First-principles data

Calculations on cubic Nb₂SrKO₆ (Fm-3m) with r2SCAN meta-GGA yield a transparency bandwidth above the lowest plasmon energy of 2.32 eV, a hyperbolic window width ΔE of 0.00 eV, a CIELAB chroma C*ab of 27, a lightness L* of 18, an a* (+ red, − green) of 8 and a colour coordinate b* of -26. With r2SCAN+rVV10, we obtain for orthorhombic ScAgS₂ (C222₁) a magnetization M of 0.00 μB/atom. With r2SCAN+rVV10, we obtain for monoclinic Ga₂InSe₃ (C2/m) a cell volume per atom of 26.4 Å^3/atom. Calculations on TiSiTe (P4/nmm) with r2SCAN with the coupling to phonons yield an electronic heat capacity coefficient γel (r2SCAN functional) of 2.52 mJ/(mol K²). With Boltzmann equation in r2SCAN, we obtain for monoclinic Mg₂BiNa₃O₆ (C2/m) a r2SCAN coherence fraction κC/(κP + κC) at 300 K of 5 %, an isotropic average of the lattice thermal conductivity tensor at 300 K (Boltzmann transport, r2SCAN meta-GGA) of 6.04 W m-1 K-1, an anisotropy factor κ_lat(max)/κ_lat(min) at T = 300 K from the BTE with the r2SCAN meta-GGA of 1.55, a worst-direction phonon thermal conductivity kph at 300 K (Boltzmann transport, r2SCAN) of 4.54 W m-1 K-1 and a mode-averaged phonon linewidth normalized by frequency at 300 K with the r2SCAN meta-GGA of 1.6 %. Calculations on tetragonal AuCsCl₃ (P4/mbm) with r2SCAN+rVV10 yield a ρ of 5.04 g/cm³, a formation energy with respect to competing phases of 7 meV atom⁻¹, an atomization energy per atom of 2.99 eV atom⁻¹ and a density of states at the Fermi energy of 0.10 per eV per atom. With r2SCAN meta-GGA, we obtain for hexagonal RhScP (P6₃/mmc) a ρ of 5.98 g/cm³, a formation energy with respect to competing phases of 173 meV atom⁻¹, an atomization energy per atom of 5.50 eV atom⁻¹ and a density of states at the Fermi energy of 0.69 per eV per atom. Calculations on Rb3Zn2As3 (Amm2) with r2SCAN meta-GGA yield a cell volume per atom of 31.2 Å^3/atom.